Simulation summary

ordered Cd$_{0.5}$Zn$_{0.5}$Te (P$\bar{4}$m2, #115) by r2SCAN+rVV10 -> maximum phonon wavenumber 191 cm⁻¹, zone-center wavenumber ν$_{LO}$ of the highest longitudinal mode 191 cm⁻¹, average phonon wavenumber 114 cm⁻¹, Debye temperature from the mean phonon frequency 218 K, maximum phonon gap width Δω$_{max}$ 0 cm⁻¹, phonon zero-point energy E$_{ZP}$ 21.2 meV/atom